Ti3Rh2NiGa2Al (Amm2) by SevenNet-0 (machine-learned potential) → shear modulus (Hill average) 29.34 GPa, Young's modulus (Hill average) 82.27 GPa, Poisson's ratio (Hill average) 0.402, longitudinal speed of sound in a polycrystal 4.995 km/s, transverse speed of sound in a polycrystal 2.019 km/s, elastic Debye temperature 277.7 K
ScGaCl₆ (scandium gallium chloride) (C2, #5) by PET-MAD-S 1.6+D3(BJ) (machine-learned potential) → shear modulus (Hill average) 9.78 GPa, Young's modulus (Hill average) 24.84 GPa, Poisson's ratio (Hill average) 0.270
Ag-Cu-Co-Sn compound AgCu₄CoSn₂ (Pmm2, #25) by PET-OMat-S (machine-learned potential) → shear modulus (Hill average) 29.34 GPa, Young's modulus (Hill average) 80.53 GPa, Poisson's ratio (Hill average) 0.372, longitudinal speed of sound in a polycrystal 3.974 km/s, transverse speed of sound in a polycrystal 1.793 km/s, elastic Debye temperature 244.2 K
Sr₄SO₃ (P-43m, #215) by DFT (PBEsol) → shear modulus (Hill average) 8.38 GPa, Young's modulus (Hill average) 23.94 GPa, elastic constant C11 61.88 GPa, elastic constant C12 51.82 GPa, elastic constant C44 11.80 GPa
ordered In₀.₇₅Ga₀.₂₅N (I-42m, #121) by PET-OMat-S+D3(BJ) (machine-learned potential) → shear modulus (Hill average) 65.37 GPa, Young's modulus (Hill average) 169.1 GPa, elastic constant C11 188.6 GPa, elastic constant C12 111.0 GPa, elastic constant C13 110.4 GPa, elastic constant C33 185.6 GPa
Mn3FeNi12 (Im-3m) by MACE-MPA-0 (machine-learned potential) → shear modulus (Hill average) 99.63 GPa, Young's modulus (Hill average) 255.7 GPa, elastic constant C11 287.4 GPa, elastic constant C12 151.5 GPa, elastic constant C44 128.8 GPa, Poisson's ratio (Hill average) 0.283
W₆AgSe₈ (tungsten silver selenide) (R-3, #148) by SevenNet-l3i5 (machine-learned potential) → shear modulus (Hill average) 15.26 GPa, Young's modulus (Hill average) 41.42 GPa, elastic constant C11 53.98 GPa, elastic constant C12 25.00 GPa, elastic constant C13 45.36 GPa, elastic constant C33 178.3 GPa
Ag₂SnSe₃ (silver tin selenide) (Cmc2₁, #36) by MACE-MPA-0 (machine-learned potential) → shear modulus (Hill average) 9.49 GPa, Young's modulus (Hill average) 26.31 GPa, Poisson's ratio (Hill average) 0.386, longitudinal speed of sound in a polycrystal 3.051 km/s, transverse speed of sound in a polycrystal 1.314 km/s, elastic Debye temperature 144.2 K
ordered PbSnSe₀.₅S₁.₅ (Cmmm, #65) by MACE-MPA-0 (machine-learned potential) → shear modulus (Hill average) 22.16 GPa, Young's modulus (Hill average) 58.03 GPa, Poisson's ratio (Hill average) 0.309, longitudinal speed of sound in a polycrystal 3.548 km/s, transverse speed of sound in a polycrystal 1.864 km/s, elastic Debye temperature 207.1 K
In₆Al₂O (indium aluminum oxide) (Fm-3m, #225), in the unit cell of Sc₆Al₂O by PET-OMat-S (machine-learned potential) → shear modulus (Hill average) 4.14 GPa, Young's modulus (Hill average) 12.24 GPa, elastic constant C11 100.8 GPa, elastic constant C12 97.69 GPa, elastic constant C44 7.72 GPa, Poisson's ratio (Hill average) 0.479
Hf-Pb compound HfPb (Cmcm, #63) by PET-OMat-S (machine-learned potential) → shear modulus (Hill average) 26.95 GPa, Young's modulus (Hill average) 73.18 GPa, highest zone-centre vibration of the computed cell 149.0 cm⁻¹, Poisson's ratio (Hill average) 0.358, longitudinal speed of sound in a polycrystal 3.012 km/s, transverse speed of sound in a polycrystal 1.417 km/s
tungsten oxytetrafluoride (C2/c, #15), in the unit cell of ReOF₄ by rVV10 → shear modulus (Hill average) 8.02 GPa, Young's modulus (Hill average) 21.25 GPa, Poisson's ratio (Hill average) 0.325
V-Ru-Co compound V₄Ru₃Co (P4/mmm, #123) by SevenNet-0 (machine-learned potential) → shear modulus (Hill average) 39.12 GPa, Young's modulus (Hill average) 110.5 GPa, elastic constant C11 309.2 GPa, elastic constant C12 205.1 GPa, elastic constant C13 201.1 GPa, elastic constant C33 198.2 GPa
Fe-Mn compound Fe₂Mn (Cmcm, #63) by MEAM (force field) → shear modulus (Hill average) 43.49 GPa, Young's modulus (Hill average) 119.1 GPa, Poisson's ratio (Hill average) 0.369, longitudinal speed of sound in a polycrystal 5.227 km/s, transverse speed of sound in a polycrystal 2.378 km/s, elastic Debye temperature 348.7 K
Ca₂CuGe₂ (calcium copper germanide) (C2/m, #12) by PET-OMat-S (machine-learned potential) → shear modulus (Hill average) 36.87 GPa, Young's modulus (Hill average) 90.19 GPa, Poisson's ratio (Hill average) 0.223, longitudinal speed of sound in a polycrystal 4.828 km/s, transverse speed of sound in a polycrystal 2.882 km/s, elastic Debye temperature 340.9 K
Sr₂BiI (strontium bismuth iodide) (Imma, #74) by DFT (PBEsol) → shear modulus (Hill average) 15.15 GPa, Young's modulus (Hill average) 37.98 GPa, highest zone-centre vibration of the computed cell 137.3 cm⁻¹, energy relative to the R-3m order 24.99 meV/atom, Poisson's ratio (Hill average) 0.253, longitudinal speed of sound in a polycrystal 2.891 km/s